DFT results

κ-Zr9Re4B / r²SCAN / real permittivity ε′ at 633 nm: 7.8 / imaginary part of the dielectric constant at a wavelength of 633 nm: 27
Ca2InBiAs (P21/m) / HSE / calculated SOC-corrected band gap: 0.00 eV
CaPd6Bi (P4/mmm) / r²SCAN / Fermi-level DOS including spin-orbit effects: 0.28 per eV per atom
NdCdCr2O8 (I-4m2) / r2SCAN+U / in-plane electron effective mass m*ab: 1.9 m₀ / effective electron mass in the c direction: 1.8 m₀
rhombohedral yttrium oxyfluoride (R-3m) / r²SCAN / K/G: 2.11 / longitudinal speed of sound: 6.76 km/s / transverse elastic wave velocity vt: 3.65 km/s / mean sound velocity vm: 4.07 km/s / Debye temperature θD: 514 K / κL,min: 1.4 W/(m·K)
La2Ru4IrB4 (Fmmm) / r²SCAN / C44: 70.0 GPa / C55: 87.9 GPa / C66: 78.1 GPa
Ba3LuCrS6 (R-3c) / r2SCAN+rVV10 / E_hull: 0.0 meV/atom / cohesive energy (E_coh): 5.24 eV per atom / density: 5.03 g/cm3
TiCoP (P21/m) / r²SCAN / C46: 3.9 GPa
C10H40Mn2N10S6Sn2 (P-1) / HSE / calculated min. direct gap: 3.20 eV / calculated SOC-corrected band gap: 3.20 eV
Y8PdCu2 (C2/m) / r²SCAN / formation energy: -0.21 eV per atom
Fe3Pa(BO3)4 (P1) / r2SCAN+U / calculated bandgap: 0.71 eV
Ca2TiO4 (I4/mmm) / r2SCAN+SOC / valence-band spin-splitting energy: 0.00 meV / valence-band spin-splitting constant: 0.00 eV Å / conduction-electron spin splitting: 0.00 meV / spin-splitting coefficient α for conduction electrons: 0.00 eV Å